Computed values

Formula & Functional & Remark & log10 of the bimolecular rate constant in cm³/(molecule·s) at 100 °C (high-pressure limit) & log10 of the bimolecular rate constant in cm³/(molecule·s) at 200 °C (high-pressure limit) & log10 of the bimolecular rate constant in cm³/(molecule·s) at 300 °C (high-pressure limit) & log10 of the bimolecular rate constant in cm³/(molecule·s) at 400 °C (high-pressure limit) \\
\hline
the gas-phase protolysis SiCl4 + CH3C(O)OH → SiCl3OC(CH3)(O) + HCl & transition-state theory with Eckart tunneling on CCSD(T)//ωB97X-D3(BJ) & the same calculation in ωB97M-V missed its lab check on rates; part of the path wasn't followed, so the barrier may be higher & -24.6 & -22.6 & -21.2 & -20.2 \\